Computed values

O_P-doped InAlP₂ (P-4m2) at 1.56% site fraction, 3.4×10²⁰ O/cm³ (long-range-ordered alloy, regularly spaced neutral dopants, constrained to the pristine r2SCAN cell, no SO coupling) was studied in r2SCAN meta-GGA (remark: not checked against measurements; one dopant per cell can't show mixed charge states), where its number of free carriers each dopant contributes to the host bands equals 0.00.

diamond (Fd-3m) with Sn on 3.12% of the C sites (5.5×10²¹ cm⁻³) (periodic array of neutral dopants, at the undoped r2SCAN lattice, no spin-orbit coupling) was studied in TASK on r2SCAN geometries (remark: not checked against measurements), where its number of free carriers each dopant contributes to the host bands equals 0.00.

HfS2 (P-3m1) with P on 1.04% of the S sites (3.1×10²⁰ cm⁻³) (layered bulk crystal, periodic neutral dopants, pristine r2SCAN+rVV10 cell, no SOC) was studied in LAK on r2SCAN+rVV10 geometries (remark: not checked against measurements; one dopant per cell can't show mixed charge states), where its number of free carriers each dopant contributes to the host bands equals 0.00.

crystalline germanium (Fd-3m) with 3.4×10²⁰ cm⁻³ of titanium impurities occupying 0.781% of the lattice sites (neutral dopants on a regular lattice, r2SCAN cell of the dopant-free crystal, SOC off, L valley used for the CBM) was studied in LAK on r2SCAN geometries (remark: not checked against measurements), where its number of free carriers each dopant contributes to the host bands equals 0.00.

Te-doped diamond (Fd-3m) with [Te] = 2.8×10²¹ cm⁻³ (1.56 at.% on C sites) (non-SOC calculation, ordered array of charge-neutral dopants, undoped r2SCAN cell parameters, dopant point group 3m) was studied in LAK on r2SCAN geometries (remark: not checked against measurements; another form is close in energy, and other methods may prefer it; one dopant per cell can't show mixed charge states), where its number of free carriers each dopant contributes to the host bands equals 0.00.

HfS₂ (P-3m1) with 2.08% Nb substitution for Hf (3.1×10²⁰ cm⁻³) (bulk layered crystal, periodic array of neutral dopants, at the undoped r2SCAN+rVV10 lattice, site symmetry 2/m, no spin-orbit coupling) was studied in LAK on r2SCAN+rVV10 geometries (remark: not checked against measurements; another form is close in energy, and other methods may prefer it; one dopant per cell can't show mixed charge states), where its number of free carriers each dopant contributes to the host bands equals 0.00.

Sn-doped diamond (Fd-3m) with [Sn] = 1.4×10²¹ cm⁻³ (0.781 at.% on C sites) (periodically doped with neutral impurities, r2SCAN cell parameters from before doping, excluding SOC) was studied in HSE06 on r2SCAN geometries (remark: not checked against measurements), where its number of free carriers each dopant contributes to the host bands equals 0.00, its calculated undoped host band gap equals 5.295 eV and its calculated gap between occupied and unoccupied bands of the doped supercell at the sampled k-points equals 4.842 eV.